Simulation summary

Cs3BiU2S9 [P-3m1, no. 164] / r2SCAN+rVV10 / V_zz at the Bi nucleus 0.62 ×10²¹ V/m² / Bi quadrupolar asymmetry parameter η_Q 0.00 / magnitude of the Bi quadrupole coupling constant 6.28 MHz / Bi NQR frequency ν_NQR (highest line) 1.05 MHz
Sr3Ag2Sc2O5S2 [I4/mmm, no. 139] / r²SCAN / V_zz at the Ag nucleus -1.55 ×10²¹ V/m² / Ag quadrupolar asymmetry parameter η_Q 0.00 / V_zz at the Sc nucleus 6.25 ×10²¹ V/m² / Sc quadrupolar asymmetry parameter η_Q 0.00 / magnitude of the Sc quadrupole coupling constant 33.3 MHz / Sc NQR frequency ν_NQR (highest line) 7.13 MHz
C6H12N2O8 [P2_1/c, no. 14] / r2SCAN+rVV10 / V_zz at the N nucleus 2.82 ×10²¹ V/m² / N quadrupolar asymmetry parameter η_Q 0.25 / magnitude of the N quadrupole coupling constant 1.40 MHz / N NQR frequency ν_NQR (highest line) 1.13 MHz
Pd8BBi2 [C2/m, no. 12] / r²SCAN / V_zz at the B nucleus 0.28 ×10²¹ V/m² / B quadrupolar asymmetry parameter η_Q 0.09 / magnitude of the B quadrupole coupling constant 0.273 MHz / B NQR frequency ν_NQR (highest line) 0.137 MHz / V_zz at the Bi nucleus 15.6 ×10²¹ V/m² / Bi quadrupolar asymmetry parameter η_Q 0.56
KBaOsO4 [I4mm, no. 107] / r²SCAN / V_zz at the K nucleus 0.87 ×10²¹ V/m² / K quadrupolar asymmetry parameter η_Q 0.00 / magnitude of the K quadrupole coupling constant 1.27 MHz / K NQR frequency ν_NQR (highest line) 0.636 MHz / V_zz at the Ba nucleus -0.73 ×10²¹ V/m² / Ba quadrupolar asymmetry parameter η_Q 0.03
cubic KY3F10 / r²SCAN / V_zz at the K nucleus 0.00 ×10²¹ V/m² / V_zz at the Y nucleus 4.18 ×10²¹ V/m² / Y quadrupolar asymmetry parameter η_Q 0.00
Sc4CoPd3 [P4/mmm, no. 123] / r²SCAN / V_zz at the Co nucleus 1.60 ×10²¹ V/m² / Co quadrupolar asymmetry parameter η_Q 0.00 / magnitude of the Co quadrupole coupling constant 16.3 MHz / Co NQR frequency ν_NQR (highest line) 3.49 MHz
SbS24I3 [R3m, no. 160] / r2SCAN+rVV10 / V_zz at the Sb nucleus -17.2 ×10²¹ V/m² / Sb quadrupolar asymmetry parameter η_Q 0.00 / magnitude of the Sb quadrupole coupling constant 226 MHz / Sb NQR frequency ν_NQR (highest line) 67.7 MHz / V_zz at the I nucleus 69.2 ×10²¹ V/m² / I quadrupolar asymmetry parameter η_Q 0.05
Sr(VO)2(AsO4)2 [P2_12_12_1, no. 19] / r2SCAN+U / V_zz at the Sr nucleus 10.3 ×10²¹ V/m² / Sr quadrupolar asymmetry parameter η_Q 0.25 / magnitude of the Sr quadrupole coupling constant 75.9 MHz / Sr NQR frequency ν_NQR (highest line) 12.6 MHz
NaVF3 [Pnma] / r2SCAN+U / V_zz at the Na nucleus -0.76 ×10²¹ V/m² / Na quadrupolar asymmetry parameter η_Q 0.54 / magnitude of the Na quadrupole coupling constant 1.91 MHz / Na NQR frequency ν_NQR (highest line) 1.00 MHz / V_zz at the V nucleus 0.39 ×10²¹ V/m² / V quadrupolar asymmetry parameter η_Q 0.22
gallium(III) arsenide (GaAs) [P4_2/mnm, no. 136] / r2SCAN+rVV10 / V_zz at the Ga nucleus 2.56 ×10²¹ V/m² / Ga quadrupolar asymmetry parameter η_Q 0.18 / magnitude of the Ga quadrupole coupling constant 10.6 MHz / Ga NQR frequency ν_NQR (highest line) 5.32 MHz / V_zz at the As nucleus -0.25 ×10²¹ V/m² / As quadrupolar asymmetry parameter η_Q 0.00
RbAuS [Cmcm, no. 63] / r2SCAN+rVV10 / V_zz at the Rb nucleus -5.93 ×10²¹ V/m² / Rb quadrupolar asymmetry parameter η_Q 0.88 / magnitude of the Rb quadrupole coupling constant 19.2 MHz / Rb NQR frequency ν_NQR (highest line) 10.7 MHz / V_zz at the S nucleus -12.1 ×10²¹ V/m² / S quadrupolar asymmetry parameter η_Q 0.17
BaAgP [I4_1md, no. 109] / r2SCAN+rVV10 / V_zz at the Ba nucleus -7.00 ×10²¹ V/m² / Ba quadrupolar asymmetry parameter η_Q 0.52 / magnitude of the Ba quadrupole coupling constant 39.9 MHz / Ba NQR frequency ν_NQR (highest line) 20.8 MHz / V_zz at the Ag nucleus 24.7 ×10²¹ V/m² / Ag quadrupolar asymmetry parameter η_Q 0.01
RbTlS [Pnma, no. 62] / r2SCAN+rVV10 / V_zz at the Rb nucleus 5.98 ×10²¹ V/m² / Rb quadrupolar asymmetry parameter η_Q 0.54 / magnitude of the Rb quadrupole coupling constant 19.3 MHz / Rb NQR frequency ν_NQR (highest line) 10.1 MHz / V_zz at the Tl nucleus -15.9 ×10²¹ V/m² / Tl quadrupolar asymmetry parameter η_Q 0.26
TlGaUBr6 [P-31c, no. 163] / r2SCAN+U / V_zz at the Tl nucleus 1.73 ×10²¹ V/m² / Tl quadrupolar asymmetry parameter η_Q 0.00 / V_zz at the Ga nucleus 0.50 ×10²¹ V/m² / Ga quadrupolar asymmetry parameter η_Q 0.00 / magnitude of the Ga quadrupole coupling constant 2.05 MHz / Ga NQR frequency ν_NQR (highest line) 1.03 MHz
YMnGa2 [Cmcm, no. 63] / r²SCAN / V_zz at the Y nucleus -0.68 ×10²¹ V/m² / Y quadrupolar asymmetry parameter η_Q 0.41 / V_zz at the Mn nucleus 1.71 ×10²¹ V/m² / Mn quadrupolar asymmetry parameter η_Q 0.97 / magnitude of the Mn quadrupole coupling constant 13.6 MHz / Mn NQR frequency ν_NQR (highest line) 3.61 MHz